Formula  Space group  Method  Remark  Energy of formation [eV/atom]
Ge2Ni2Np  I4/mmm, No. 139  LDA  not the ground state  -0.3